Compound & Space group & Functional & Incompressibility [GPa] \\
\hline
Y4Al3Sn & Pmm2 & DFT (r2SCAN) & 67 \\
BaYCu2O5 & P4/mmm & DFT (r2SCAN) & 147 \\
Ca₂ScAlSe₅ & Cmc2₁ & DFT (r2SCAN) & 45 \\
SrAu₂Al₅ & Immm & DFT (r2SCAN) & 89 \\
TiMn₆Si₆ & P6/mmm & DFT (r2SCAN) & 172 \\
CsCl-type ScRh & - & DFT (r2SCAN) & 151 \\
Mn2Pt5Ga & Pbam & DFT (r2SCAN) & 206 \\
Sr2CaSbN & P4/mmm & r²SCAN+rVV10 & 55 \\
Zr₅Pb₃Se & P6₃/mcm & DFT (r2SCAN) & 110 \\
CeMg₃ & Fm3̄m & DFT (r2SCAN) & 37 \\
Y₄SiAsS₂ & P2/m & DFT (r2SCAN) & 82 \\
Sr₃Si₂As₄ & C2/c & r²SCAN+rVV10 & 48 \\